{"formula": "F3 In1", "sg": "R-3c, no. 167", "case": "nonmagnetic calculation", "xc": "DFT-r2SCAN", "computed min. direct gap [eV]": 5.18, "expt.": "F3 In1 (R-3c): band gap 8.2 eV"}
{"formula": "Ti2TaWB4", "sg": "Pmm2", "xc": "DFT-r2SCAN", "modulus of rigidity [GPa]": 228, "elastic modulus [GPa]": 535}
{"formula": "Hg3CdSe4", "sg": "Pmn21", "case": "interstitial Al", "xc": "the study of a defect (r²SCAN, against HSE06's band edges)", "E_f(defect) at EF = (EV + EC)/2 for the most favorable chemical potentials [eV]": -0.25, "formation energy of the interstitial with the Fermi level at midgap, referenced to the pure element [eV]": -2.11}
{"formula": "Ni7 O16 Ru1", "sg": "P-3m1, no. 164", "xc": "r²SCAN+U+rVV10", "volumetric mass density [g/cm³]": 5.38, "E_compound − E_competing phases [meV per atom]": 195, "density of states at the Fermi level [per eV per atom]": 0.09}
{"formula": "Ag19 Cu21(001)", "sg": "P1, no. 1", "xc": "the study of adsorption in HSE06+D4 (starting from r²SCAN's structures)", "remark": "on one of two sides that nearly tie", "HSE06+D4 adsorption energy of sulfur [eV]": -1.36}
{"formula": "N3 Ta1 Zn2", "sg": "Cmc2_1, no. 36", "xc": "a search for surface states (r²SCAN)", "computed Eg(surface, semilocal) [eV]": 2.60}
{"formula": "Ga4 In2 O9", "sg": "P-3c1, no. 165", "xc": "DFT-r2SCAN", "modulus of rigidity [GPa]": 84, "elastic modulus [GPa]": 223}
{"formula": "Ta2Nb2C3", "sg": "C2/m", "xc": "DFT-r2SCAN", "modulus of rigidity [GPa]": 157, "elastic modulus [GPa]": 394}